First-principles data

CH3CCHC* → CH2CCHC* + H* on Ni/Si-terminated NiSi(111) by rev-vdW-DF2 → C-H distance in the transition state (breaking bond) 1.55 Å, magnitude of the transition state's imaginary frequency (rigid slab) 1025 cm-1, net Bader charge on the adsorbate in the transition state -2.80 e, zero-point correction to the forward barrier -0.16 eV
CHCHCHCHCHCHO* + O* → CHCHCHCHCHCO* + OH* on Rh(111) by rev-vdW-DF2 → C-H distance in the transition state (breaking bond) 1.51 Å, H-O distance in the transition state (forming bond) 1.15 Å, magnitude of the transition state's imaginary frequency (rigid slab) 1164 cm-1, net Bader charge on the adsorbate in the transition state -1.18 e, zero-point correction to the forward barrier -0.17 eV
H atom transfer from adsorbed Nb(CH3)3Cl2 to the Si-terminated NbSi2(10-12) surface, leaving Nb(CH2)(CH3)2Cl2* by rev-vdW-DF2 (remark: the barrier may be too low, as DFT didn't follow the whole path) → C-H distance in the transition state (breaking bond) 1.76 Å, magnitude of the transition state's imaginary frequency (rigid slab) 458 cm-1, net Bader charge on the adsorbate in the transition state -1.55 e, zero-point correction to the forward barrier -0.14 eV
CF3CHCHC(CF3)O* → CF3CCHC(CF3)O* + H* on the Al-terminated θ-CuAl2(001) surface by rev-vdW-DF2 → C-H distance in the transition state (breaking bond) 1.50 Å, magnitude of the transition state's imaginary frequency (rigid slab) 933 cm-1, net Bader charge on the adsorbate in the transition state -2.91 e, zero-point correction to the forward barrier -0.18 eV
reaction Ru(hfac)* → Ru(CF3C(O)CC(CF3)O)* + H* on Ru(0001), hfac: hexafluoroacetylacetonate by rev-vdW-DF2 → C-H distance in the transition state (breaking bond) 1.58 Å, magnitude of the transition state's imaginary frequency (rigid slab) 860 cm-1, net Bader charge on the adsorbate in the transition state -1.10 e, zero-point correction to the forward barrier -0.17 eV
cyclo[C(CH2CH3)CH2CH2CH2CH2]* → cyclo[C(CH2CH3)CH2CH2CH2CH]* + H* on Ni-terminated δ-Ni2Si(100) (axes b < a < c) by rev-vdW-DF2 → C-H distance in the transition state (breaking bond) 1.40 Å, magnitude of the transition state's imaginary frequency (rigid slab) 520 cm-1, net Bader charge on the adsorbate in the transition state -0.09 e, zero-point correction to the forward barrier -0.08 eV
the reaction CH2CCH* → CH2CC* + H* on Mo/N-terminated β-Mo2N(001) by rev-vdW-DF2 (remark: the program warned about an electronic state) → C-H distance in the transition state (breaking bond) 1.55 Å, magnitude of the transition state's imaginary frequency (rigid slab) 754 cm-1, net Bader charge on the adsorbate in the transition state -1.30 e, zero-point correction to the forward barrier -0.10 eV
HCOOH* → COOH* + H* on Mo(110) precovered with 5.3 Br/nm², cell cross-section 1.12 nm^2 by rev-vdW-DF2 (remark: the barrier may be too high, as the path starts above the reactants' lowest state; the layer rearranges into a higher form than its reference, and a lower one may exist) → C-H distance in the transition state (breaking bond) 1.49 Å, magnitude of the transition state's imaginary frequency (rigid slab) 667 cm-1, net Bader charge on the adsorbate in the transition state -0.93 e, zero-point correction to the forward barrier -0.14 eV
CH3C(CH3)N* → CH3C(CH2)N* + H* on Al/Ni-terminated NiAl(110) by rev-vdW-DF2 → C-H distance in the transition state (breaking bond) 1.75 Å, magnitude of the transition state's imaginary frequency (rigid slab) 611 cm-1, net Bader charge on the adsorbate in the transition state -1.34 e, zero-point correction to the forward barrier -0.19 eV
the reaction CH2CH* → CH2C* + H* on Al/Rh-terminated RhAl(110) by rev-vdW-DF2 → C-H distance in the transition state (breaking bond) 1.71 Å, magnitude of the transition state's imaginary frequency (rigid slab) 669 cm-1, net Bader charge on the adsorbate in the transition state -0.87 e, zero-point correction to the forward barrier -0.13 eV
CH2CH(CH2)O* + O* → CH2CH(CH)O* + OH* on Ir(111) by rev-vdW-DF2 → C-H distance in the transition state (breaking bond) 1.39 Å, H-O distance in the transition state (forming bond) 1.23 Å, magnitude of the transition state's imaginary frequency (rigid slab) 1521 cm-1, net Bader charge on the adsorbate in the transition state -1.09 e, zero-point correction to the forward barrier -0.17 eV
N(CH3)3* + O* → CH3N(CH2)CH3* + OH* on W(110) by rev-vdW-DF2 → C-H distance in the transition state (breaking bond) 1.50 Å, H-O distance in the transition state (forming bond) 1.17 Å, magnitude of the transition state's imaginary frequency (rigid slab) 1087 cm-1, net Bader charge on the adsorbate in the transition state -1.09 e, zero-point correction to the forward barrier -0.15 eV
surface reaction cyclo[C(CHCH2)CHCHCHCH](ads) → cyclo[C(CCH2)CHCHCHCH](ads) + H(ads) on IrAl(110) with mixed Al/Ir termination by rev-vdW-DF2 → C-H distance in the transition state (breaking bond) 1.63 Å, magnitude of the transition state's imaginary frequency (rigid slab) 864 cm-1, net Bader charge on the adsorbate in the transition state -0.88 e, zero-point correction to the forward barrier -0.17 eV
the reaction CH3CH* + O* → CH3C* + OH* on Cu(111) by rev-vdW-DF2 → C-H distance in the transition state (breaking bond) 1.42 Å, H-O distance in the transition state (forming bond) 1.24 Å, magnitude of the transition state's imaginary frequency (rigid slab) 1561 cm-1, net Bader charge on the adsorbate in the transition state -1.14 e, zero-point correction to the forward barrier -0.14 eV
the reaction CH3N(C)CH2C(CH2)O* + O* → CH3N(C)CH2C(CH)O* + OH* on Ni(111) by rev-vdW-DF2 → C-H distance in the transition state (breaking bond) 1.46 Å, H-O distance in the transition state (forming bond) 1.26 Å, magnitude of the transition state's imaginary frequency (rigid slab) 1565 cm-1, net Bader charge on the adsorbate in the transition state -1.55 e, zero-point correction to the forward barrier -0.15 eV
the reaction CH3CH2CHC* → CH3CHCHC* + H* on Al-terminated Al3Ti(110) by rev-vdW-DF2 → C-H distance in the transition state (breaking bond) 1.73 Å, magnitude of the transition state's imaginary frequency (rigid slab) 745 cm-1, net Bader charge on the adsorbate in the transition state -2.04 e, zero-point correction to the forward barrier -0.21 eV
CH3NCH2_ads → CH3NCH_ads + H_ads step on the Ru/Si-terminated surface of CsCl-type RuSi(110) by rev-vdW-DF2 → C-H distance in the transition state (breaking bond) 1.53 Å, magnitude of the transition state's imaginary frequency (rigid slab) 653 cm-1, net Bader charge on the adsorbate in the transition state -0.27 e, zero-point correction to the forward barrier -0.15 eV
CH3CCH* → CH2CCH* + H* on N/Ti-terminated TiN(100) by rev-vdW-DF2 → C-H distance in the transition state (breaking bond) 1.47 Å, magnitude of the transition state's imaginary frequency (rigid slab) 1262 cm-1, net Bader charge on the adsorbate in the transition state -0.19 e, zero-point correction to the forward barrier -0.19 eV
H atom transfer from adsorbed CHC to the Si-terminated Mo3Si(110) surface, leaving C2* by rev-vdW-DF2 → C-H distance in the transition state (breaking bond) 1.53 Å, magnitude of the transition state's imaginary frequency (rigid slab) 885 cm-1, net Bader charge on the adsorbate in the transition state -2.13 e, zero-point correction to the forward barrier -0.13 eV
the reaction CH2N* → HCN* + H* on Si-terminated ZrSi2(021) (axes c < a < b) by rev-vdW-DF2 → C-H distance in the transition state (breaking bond) 1.67 Å, magnitude of the transition state's imaginary frequency (rigid slab) 998 cm-1, net Bader charge on the adsorbate in the transition state -2.26 e, zero-point correction to the forward barrier -0.15 eV
H atom transfer from adsorbed CHNH2 to the Al-terminated RuAl(100) surface, leaving CNH2* by rev-vdW-DF2 → C-H distance in the transition state (breaking bond) 1.92 Å, magnitude of the transition state's imaginary frequency (rigid slab) 608 cm-1, net Bader charge on the adsorbate in the transition state -1.81 e, zero-point correction to the forward barrier -0.15 eV
the reaction CHC* + O* → C2* + OH* on Co(0001) by rev-vdW-DF2 → C-H distance in the transition state (breaking bond) 1.44 Å, H-O distance in the transition state (forming bond) 1.24 Å, magnitude of the transition state's imaginary frequency (rigid slab) 1565 cm-1, net Bader charge on the adsorbate in the transition state -1.62 e, zero-point correction to the forward barrier -0.14 eV
reaction CoCp(CO)2* → Co(cyclo[CCHCHCHCH])(CO)2* + H* on Si-terminated CoSi2(111) by rev-vdW-DF2 → C-H distance in the transition state (breaking bond) 1.38 Å, magnitude of the transition state's imaginary frequency (rigid slab) 432 cm-1, net Bader charge on the adsorbate in the transition state -0.53 e, zero-point correction to the forward barrier -0.17 eV
Rh(CH2CHCH2)* -> Rh(CH2CHCH)* + H* on RhSi(011) with the MnP structure, Si-terminated, in the b < a < c setting by rev-vdW-DF2 (remark: the barrier may be too low, as DFT didn't follow the whole path) → C-H distance in the transition state (breaking bond) 1.62 Å, magnitude of the transition state's imaginary frequency (rigid slab) 751 cm-1, net Bader charge on the adsorbate in the transition state -1.00 e, zero-point correction to the forward barrier -0.15 eV